| Formula | Symmetry | Method | Result |
|---|---|---|---|
| intermetallic ThCu2In | P63/mmc | DFT (r2SCAN) | resistivity × MFP, worst axis 19.6 ×10⁻¹⁶ Ω m² |
| Li2PuMo2O10 (lithium plutonium molybdenum oxide) | P-1 | r2SCAN+U | μ_Pu 1.65 μ_B |
| Cs4HTeCl | I4mm | r2SCAN+rVV10 | effective mass of conduction electrons within the a–b plane 0.39 mₑ; electron effective mass along the c axis 0.69 mₑ |
| LiTlZn2Br6 (lithium thallium zinc bromide) | C2/c | r2SCAN+rVV10 | E_form -1.09 eV/atom |